Calculated properties

formula  space group  system  method  result
WNbS2Se2  P3m1, #156  -1.5% biaxial strain in the (0001) plane  GFN1-xTB (tight binding)  density of states N(E) averaged over approximately EF ± 0.2 eV 0.745 states/eV per atom; total energy per atom referenced to zero strain 4.111 meV per atom; mean in-plane stress σ∥ (positive = tensile) -2.611 GPa
hexagonal nickel monotelluride  -  -1% biaxial strain in the (0001) plane  PBEsol  frequency of the lowest Γ-point optical mode (negative values denote imaginary frequencies) 112.4 cm-1